PET-OMat-S (machine-learned potential) run on fluorite-type FeSi₂, +4.5% [110]/[001] shear strain finished: strain energy Es = 5.260 meV atom⁻¹, shear component of the stress tensor = 2.830 GPa
MS-PBEl run on potassium manganese sulfide (KMn₂S₂) (I4/mmm) (remark: doubtful) finished: DOS near EF (about ±0.2 eV) = 0.663 states/eV per atom, spin polarisation near the Fermi level = -11.32 %, largest atomic spin magnetic moment = 2.101 μ_B
rMS-RPBEl run on Tl4RuO4 (C2/m) (remark: doubtful: it includes the strain energy of another functional's geometry) finished: ΔHf = -0.46 eV/atom
PET-OMAD-S (machine-learned potential) run on SnSi₆C₂Ge₅ (R3m) finished: volume per atom = 18.7 A^3/atom